DFT results

## MgZr2Ta3C6 [C2/m]
r²SCAN results
formation energy: -0.66 eV per atom

## CsW6O16F5 [P1]
HSE06+D3 results
formation energy: -2.20 eV per atom

## YPdPt2 [P4/mmm]
DFT-LDA results
formation energy: -0.99 eV per atom

## BeZn2 [P4/mmm]
r²SCAN results
formation energy: 0.09 eV per atom

## HgAl2TeSe3 [P1]
r2SCAN+rVV10 results
formation energy: -0.71 eV per atom

## Ni3W7O20 [Cmmm]
r²SCAN results
formation energy: -2.01 eV per atom

## BaYPd2 [Pmmn]
r²SCAN results
formation energy: -0.71 eV per atom

## AgAu7(SeO3)8 [P-1]
optB86b-vdW results
formation energy: -0.49 eV per atom